compound & space group & case & method & remark & result \\
\hline
tetragonal Mg$_5$Ag$_4$Cu & #123 & neutral Mg vacancy (V$_{\mathrm{Mg}}$) (site 3 of 3), cell size N$_{atoms}$ = 40 & r²SCAN & - & average outward displacement of the defect's nearest neighbors -0.033 Å; greatest distance moved by any host atom 0.474 Å \\
monoclinic HfZr$_2$Se$_2$Te$_4$ & #8 & atomically thin sheet, 1-layer & LDA & - & D(E) averaged from about 0.2 eV below to about 0.2 eV above E$_F$ 0.236 states/eV per atom \\
orthorhombic CdHgZn$_3$Se$_5$(100) slab & #44 & 6.2 Å thin film & HSE03 & - & calculated band gap 1.9 eV \\
trigonal InAlPSb(11-20) slab & #156 & 4.2 Å thin film & GGA-PBEsol & - & ionization energy 5.4 eV \\
orthorhombic Ca$_6$PdAu$_5$(010) slab & #65 & 15.1 Å thin film & HISS & - & work function Φ 2.9 eV \\
rhombohedral Hf$_2$Te$_3$ & #148 & neutral Hf vacancy (V$_{\mathrm{Hf}}$) (7-fold site), cell size N$_{atoms}$ = 30 & LDA & - & D(E) averaged from about 0.4 eV below to about 0.4 eV above E$_F$ 0.433 states/eV per atom \\
rhombohedral Ti$_2$Ta$_2$Ru$_3$Cu & #160 & - & MACE-MPA-0 (machine-learned potential) & - & ΔH$_f$ -0.4 eV/atom \\
cubic TiIrZn$_2$(110) slab & #216 & 8.6 Å thin film & r²SCAN & doubtful: the cells may differ in a second way, such as a distortion that only some of them made, so their differences needn't come from the stated change & surface formation energy 1.7 J m⁻² \\